1. alpha-Al2O3 (R-3c), As on O's site, net spin 0 μB at charge +1 and 1 μB at charge 0: HISS (remark: a lower electronic state was found; such values missed their lab check) relaxation energy (charge +1, from the geometry of charge 0) 1.82 eV, relaxation energy (charge 0, from the geometry of charge +1) 2.75 eV